HSE06 predicts that interstitial molybdenum in 4H-carborundum (No. 186) (4H polytype, charge +2, spin 1, about Cs symmetry, nucleus: Si with 4 C at 1.77 to 2.07 Å and 1 Mo at 2.20 Å, 2.2 Å from the atom with the most spin) (remark: the ground state is unsure; the isotropic part lacks core polarization) has an eigenvalue of A(²⁹Si) closest to zero of 10.9 MHz, a ²⁹Si A-tensor principal component of second-largest magnitude of 13.1 MHz and a silicon-29 hyperfine interaction along the principal axis of strongest coupling of 13.3 MHz.

r²SCAN predicts that a chlorine substitutional on oxygen in monoclinic zirconium(IV) oxide (charge 0, at a 3-fold site of O, C1 symmetry, atom: the defect's Cl, with 3 Zr and 9 O as neighbours) has a highest local vibrational mode (LVM) frequency with only this atom allowed to move of 433 1/cm, an Einstein wavenumber along the intermediate principal axis (all other atoms fixed) of 272 1/cm and an Einstein wavenumber along the softest principal axis (all other atoms fixed) of 190 1/cm.

r2SCAN on HSE06 geometries predicts that a complex of a vacancy on the nitrogen sublattice and a beryllium substitutional on gallium in gallium mononitride (charge +1, spin 1/2, about C3v symmetry, nucleus: Ga with 4 N at 1.93 to 1.98 Å, 3.08 Å from the atom with the most spin, mean of 6 alike) (remark: this charge is never the stable one) has a C_Q(⁶⁹Ga) of 9.91 MHz and a N↑ − N↓ in the atom's Voronoi cell of 0.004 electrons.

HSE06 on r2SCAN geometries gives a Ga atom (bonded to 5 O; to 4 O without the defect; 3.80 Å from the defect) at interstitial H (charge -1; as H on metal; nearest metals Zn at 1.6 Å, Zn at 1.7 Å, Zn at 2.9 Å, Zn at 3.1 Å and Zn at 3.2 Å) in amorphous In-Ga-Zn oxide (In:Ga:Zn = 1:3:6) (remark: such values missed their lab check; a learned potential made the glass; usually not the lowest form at this charge; includes a lasting rearrangement of the glass) a ⁷¹Ga quadrupolar coupling constant C_Q of 16.0 MHz.

ωB97M-V/SMD//B3LYP-D4 predicts that the aqueous oxidation of the Si-P bond of SiH2(OH)-PH2 (a cluster model of phosphorus-doped silicon) by peracetic acid with HF (+3 explicit H2O, [etchant] = 1 mol/L, preassociated, alternative to the lowest path, stepwise oxidation) (remark: this method missed its lab check; the vibrations don't confirm a saddle) has a Gibbs energy of activation at 25 °C taken as the largest increase from the reactants or any preceding minimum of 90.8 kJ mol⁻¹.

RPBE//r2SCAN+rVV10 gives the reaction CH3* → CH2* + H* (decomposition of an adsorbed fragment; the group's H moves to a surface Ge atom that is bonded to its site, and its C atom bonds to a surface Ge atom that is bonded to its site) at neighbouring atoms of two dimers in one row (Ge-CH3 and Ge-H) on Ge(001) 2×1 surface without co-adsorbates (2.56 nm² supercell) (remark: not checked against measurements) a reaction energy (negative = exothermic) of 0.76 eV.

HSE06 predicts that Mg on Hf's site next to Ta on Hf's site in HfZrO4 (Pc) (polar orthorhombic phase, Hf and Zr in alternate (001) planes, charge -2, spin 1/2, about C1 symmetry, nucleus: O with 2 Zr at 2.11 to 2.18 Å, 1 Mg at 2.14 Å and 1 Ta at 2.19 Å, 2.19 Å from the atom with the most spin) has a ¹⁷O Fermi contact term of 0.53 MHz, an anisotropic ¹⁷O hyperfine coupling constant b (A∥ = a + 2b) of -4.00 MHz, a C_Q(¹⁷O) of 0.97 MHz, an asymmetry parameter of the electric-field-gradient (EFG) tensor of 0.40, a N↑ − N↓ in the atom's Voronoi cell of 0.038 electrons and a p-projected spin magnetization within the atom's PAW sphere of 0.009 electrons.

PW6B95-D3(BJ)//ωB97X-D3(BJ) gives the ligand redistribution RuOF4(g) + Al(CH3)2Cl(g) → RuOClF3(g) + Al(CH3)2F(g) (remark: not checked against measurements) a ΔH_TS (298 K, singlet, step 2 of 2, vs. separated reactants) of -90.3 kJ mol⁻¹.